Calculated properties

Task: estimate the LC-ωPBE-D3(BJ)/SMD//B3LYP-D4 result for the aqueous cleavage of the In-O bond of In(OH)2(H2O)-OZn(OH)(H2O)2 (a cluster model of an oxide of In, Ga, Zn or Sn, such as IGZO or ITO) by oxalic acid (3 extra explicit H2O, [etchant] = 1 M, incoming ligand coordinates to the metal first) (remark: this method missed its lab check; a structure keeps a stray imaginary mode; includes the metal's uptake of water; the metal may hold too few waters; forms with a further bridge, which can be much lower, were left out).
Answer: Gibbs energy of the product complex relative to the separated reactants (25 °C) -91.0 kJ/mol

Q: What does ωB97M-V/C-PCM//B3LYP-D4 give for the reaction of the HF<sub>2</sub>⁻ anion with In(OH)F(H<sub>2</sub>O)–NHIn(OH)<sub>2</sub>(H<sub>2</sub>O) (model compound for InN) that cleaves the In–N linkage in water (3 extra explicit H2O, [etchant] = 1 M, incoming ligand coordinates to the metal first) (remark: this method missed its lab check; includes the metal's uptake of water; the metal may hold too few waters; forms with a further bridge, which can be much lower, were left out)?
A: The Gibbs energy of the product complex relative to the separated reactants (25 °C) is -101.1 kJ/mol.

Q: What does ωB97M-V/C-PCM//B3LYP-D4 give for H3PO4-induced splitting of AlCl2(H2O)-PH2 (AlP model cluster) at its Al–P bond under aqueous conditions (3 further explicit waters, etchant at 1 mol/L, a path on which the metal first binds the new group) (remark: this method missed its lab check; includes the metal's uptake of water; the metal may hold too few waters)?
A: The Gibbs energy of the product complex relative to the separated reactants (25 °C) is -130.8 kJ/mol.